Simulation summary

At the PET-OMat-S (machine-learned potential) level, PbCdSSe in Pmm2 shows a Voigt–Reuss–Hill shear modulus of 15.27 GPa and a polycrystalline Young's modulus (Hill) of 38.92 GPa.
At the DFT (LDA) level, Pb5S3Te2 in I4/mmm (+0.75% biaxial strain in the (110) plane) shows a strain-induced change in total energy of 1.429 meV atom⁻¹ and an average of the two in-plane principal stresses (tension taken as positive) of 1.108 GPa.
According to DFT-PBEsol, ScFeS₃ in Pm3̄m has a formation energy of -0.50 eV atom⁻¹.
At the DFT (r2SCAN) level, Cs₃KRb₂Cl₃Br₃ in Cmm2 ((010) biaxial strain, ε = +1.2%) shows a theoretical Eg of 4.76 eV.